Calculated properties

| compound | functional | remark | result |
|---|---|---|---|
| amorphous Zn77Ge13Si10 oxide | r²SCAN+rVV10 | a learned potential made the glass | density 5.118 g/cm^3; modulus of elasticity in tension 88.6 GPa; average cation coordination number 4.25; mean nearest-neighbour bond distance 1.928 angstrom; formation energy per atom -1.81 eV per atom |
| non-crystalline 86Ta2O5-14La2O3 (mol%) | r²SCAN+rVV10 | a learned potential made the glass | density 7.230 g/cm^3; modulus of elasticity in tension 79.2 GPa; average cation coordination number 5.79; mean nearest-neighbour bond distance 2.057 angstrom; formation energy per atom -3.12 eV per atom |
| a-Co31Ni26Fe23B20 | r2SCAN | a learned potential made the glass | density 8.043 g/cm^3; average number of nearest neighbors per atom 12.1; mean nearest-neighbour bond distance 2.421 angstrom; formation energy per atom 0.00307 eV per atom |
| non-crystalline 9.3La2O3-90.7TeO2 (mol%) | r²SCAN+rVV10 | a learned potential made the glass | density 5.535 g/cm^3; modulus of elasticity in tension 43.5 GPa; average cation coordination number 4.67; mean nearest-neighbour bond distance 2.128 angstrom; formation energy per atom -1.54 eV per atom |
| non-crystalline Zr0.5Hf0.3La0.2O1.502N0.265 | r²SCAN+rVV10 | a learned potential made the glass | density 6.874 g/cm^3; modulus of elasticity in tension 131 GPa; average cation coordination number 6.35; mean nearest-neighbour bond distance 2.214 angstrom; formation energy per atom -3.40 eV per atom |
| non-crystalline 50.3GeO2-14.3Al2O3-22.9ZrO2-12.6SiO2 (mol%) | r²SCAN+rVV10 | a learned potential made the glass | density 4.037 g/cm^3; modulus of elasticity in tension 89.1 GPa; average cation coordination number 4.64; mean nearest-neighbour bond distance 1.857 angstrom; formation energy per atom -2.56 eV per atom |
| non-crystalline 59.9HfO2-27.1PbO-13Bi2O3 (mol%) | r²SCAN+rVV10 | a learned potential made the glass | density 8.729 g/cm^3; modulus of elasticity in tension 73.7 GPa; average cation coordination number 5.53; mean nearest-neighbour bond distance 2.204 angstrom; formation energy per atom -2.72 eV per atom |
| non-crystalline 51.6HfO2-18.7Ta2O5-10.3Nb2O5-19.4ZrO2 (mol%) | r²SCAN+rVV10 | a learned potential made the glass | density 7.350 g/cm^3; modulus of elasticity in tension 119 GPa; average cation coordination number 6.08; mean nearest-neighbour bond distance 2.049 angstrom; formation energy per atom -3.34 eV per atom |
| non-crystalline 34.2Al2O3-65.8SiO2 (mol%) | r²SCAN+rVV10 | a learned potential made the glass | density 2.629 g/cm^3; modulus of elasticity in tension 90.9 GPa; average cation coordination number 4.19; mean nearest-neighbour bond distance 1.716 angstrom; formation energy per atom -3.04 eV per atom |
| a-Mo72B28 | r2SCAN | a learned potential made the glass | density 9.061 g/cm^3; average number of nearest neighbors per atom 12.1; mean nearest-neighbour bond distance 2.673 angstrom; formation energy per atom 0.0125 eV per atom |
| non-crystalline Ge24Sb8S50Te18 | r²SCAN+rVV10 | a learned potential made the glass | density 3.755 g/cm^3; modulus of elasticity in tension 19.2 GPa; average number of nearest neighbors per atom 2.59; mean nearest-neighbour bond distance 2.385 angstrom; formation energy per atom -0.201 eV per atom |
| non-crystalline B40Mo37W13N10 | r2SCAN | a learned potential made the glass | density 9.687 g/cm^3; mean nearest-neighbour bond distance 2.473 angstrom; formation energy per atom -0.0823 eV per atom |
| non-crystalline Ge44Te50Se6 | r²SCAN+rVV10 | a learned potential made the glass | density 5.465 g/cm^3; modulus of elasticity in tension 27.8 GPa; average number of nearest neighbors per atom 2.88; mean nearest-neighbour bond distance 2.684 angstrom; formation energy per atom 0.0361 eV per atom |
| amorphous Ge16Se84 | r²SCAN+rVV10 | a learned potential made the glass | density 4.188 g/cm^3; modulus of elasticity in tension 12.2 GPa; average number of nearest neighbors per atom 2.32; mean nearest-neighbour bond distance 2.371 angstrom; formation energy per atom -0.0578 eV per atom |
| a-Fe65Al20B15 | r2SCAN | a learned potential made the glass | density 6.324 g/cm^3; average number of nearest neighbors per atom 12.2; mean nearest-neighbour bond distance 2.525 angstrom; formation energy per atom -0.0400 eV per atom |
| non-crystalline 83HfO2-17WO3 (mol%) | r²SCAN+rVV10 | a learned potential made the glass | density 8.389 g/cm^3; modulus of elasticity in tension 110 GPa; average cation coordination number 6.06; mean nearest-neighbour bond distance 2.059 angstrom; formation energy per atom -3.39 eV per atom |
| non-crystalline As25Sb25Te25Se25 | r²SCAN+rVV10 | a learned potential made the glass | density 5.414 g/cm^3; modulus of elasticity in tension 22.5 GPa; average number of nearest neighbors per atom 2.62; mean nearest-neighbour bond distance 2.669 angstrom; formation energy per atom -0.0217 eV per atom |
| a-Fe70Ni20Zr10 | r2SCAN | a learned potential made the glass | density 7.763 g/cm^3; average number of nearest neighbors per atom 12.6; mean nearest-neighbour bond distance 2.636 angstrom; formation energy per atom 0.0330 eV per atom |
| a-Ca70Zr20B5La5 | r2SCAN | a learned potential made the glass | density 2.398 g/cm^3; average number of nearest neighbors per atom 12.0; mean nearest-neighbour bond distance 3.708 angstrom; formation energy per atom 0.136 eV per atom |
| a-Co61Fe18B13Y8 | r2SCAN | a learned potential made the glass | density 7.657 g/cm^3; average number of nearest neighbors per atom 12.0; mean nearest-neighbour bond distance 2.546 angstrom; formation energy per atom 0.00993 eV per atom |
| non-crystalline 22.7Ga2O3-45.4SnO2-31.9ZnO (mol%) | r²SCAN+rVV10 | a learned potential made the glass | density 5.961 g/cm^3; modulus of elasticity in tension 120 GPa; average cation coordination number 5.03; mean nearest-neighbour bond distance 1.994 angstrom; formation energy per atom -1.82 eV per atom |
| a-Ni41Fe28Ta18Hf13 | r2SCAN | a learned potential made the glass | density 11.65 g/cm^3; average number of nearest neighbors per atom 12.2; mean nearest-neighbour bond distance 2.683 angstrom; formation energy per atom -0.0830 eV per atom |
| non-crystalline Ge27S73 | a learned potential | - | density 2.264 g/cm^3; number of atoms per unit volume 31.69 atoms/nm³; average number of nearest neighbors per atom 2.547 |
| a-Co37Fe29B24Al10 | r2SCAN | a learned potential made the glass | density 7.134 g/cm^3; average number of nearest neighbors per atom 12.1; mean nearest-neighbour bond distance 2.426 angstrom; formation energy per atom -0.0652 eV per atom |
| non-crystalline Al0.38Si0.37Y0.25O1.045N0.427 | a learned potential | - | density 3.539 g/cm^3; number of atoms per unit volume 80.32 atoms/nm³; average cation coordination number 4.729 |
| non-crystalline Sb50Ga13Ge7S30 | r²SCAN+rVV10 | a learned potential made the glass | density 5.045 g/cm^3; modulus of elasticity in tension 36.7 GPa; average number of nearest neighbors per atom 3.09; mean nearest-neighbour bond distance 2.622 angstrom; formation energy per atom -0.182 eV per atom |
| non-crystalline 71ZnO-20WO3-9SiO2 (mol%) | r²SCAN+rVV10 | a learned potential made the glass | density 5.784 g/cm^3; modulus of elasticity in tension 77.2 GPa; average cation coordination number 4.49; mean nearest-neighbour bond distance 1.926 angstrom; formation energy per atom -1.95 eV per atom |
| non-crystalline SiO0.545N0.97 | r²SCAN+rVV10 | a learned potential made the glass | density 2.898 g/cm^3; modulus of elasticity in tension 199 GPa; average cation coordination number 4.04; mean nearest-neighbour bond distance 1.711 angstrom; formation energy per atom -1.64 eV per atom |
| amorphous Si20Te80 | r²SCAN+rVV10 | a learned potential made the glass | density 4.913 g/cm^3; modulus of elasticity in tension 17.7 GPa; average number of nearest neighbors per atom 2.50; mean nearest-neighbour bond distance 2.640 angstrom; formation energy per atom 0.0547 eV per atom |
| non-crystalline Sb41As20Te39 | r²SCAN+rVV10 | a learned potential made the glass | density 5.823 g/cm^3; modulus of elasticity in tension 22.8 GPa; average number of nearest neighbors per atom 2.77; mean nearest-neighbour bond distance 2.806 angstrom; formation energy per atom 0.0535 eV per atom |
| non-crystalline 52SiO2-25.4Al2O3-22.6MgO (mol%) | a learned potential | - | density 2.579 g/cm^3; number of atoms per unit volume 76.94 atoms/nm³; average cation coordination number 4.251 |
| amorphous Al40.5Sr30Si29.5 oxide | a learned potential | - | density 3.235 g/cm^3; number of atoms per unit volume 70.05 atoms/nm³; average cation coordination number 4.964 |